{"formula": "2H-niobium diselenide", "sg": "P6₃/mmc", "case": "treated as non-magnetic", "xc": "r2SCAN+rVV10", "ρ_calc [g/cc]": 6.33, "cohesive energy E_c [eV atom⁻¹]": 5.05, "DOS at the Fermi level [per eV per atom]": 0.924, "expt.": "NbSe2 (hexagonal, P63/mmc): density 6.3 g/cm³ (298 K)"}